Computed values

According to transition-state theory on r2SCAN+rVV10 (no better than guessing on published processes), the initial uptake of tricarbonyl(cycloheptatriene)molybdenum after the inhibitor aniline (100 Pa; a layer with a one-molecule gap in each cell wherever it stays) on bare W(110) versus amorphous Si3N4 with 4.3 NH2 and 4.3 NH per nm² (precursor at 10 Pa) (remark: this method missed its lab check on sticking probabilities; first steps on ideal surfaces, not a film's selectivity; one patch of a glass that a learned potential made; the slab has a lower form; this approach missed its lab check on selectivity; uptake on W(110) may be too high) has a log10 of the uptake rate ratio of W(110) to Si3N4 at 150 °C of 13.5, a log10 of the uptake rate ratio of W(110) to Si3N4 at 250 °C of 12.0 and a log10 of the uptake rate ratio of W(110) to Si3N4 at 350 °C of 11.0.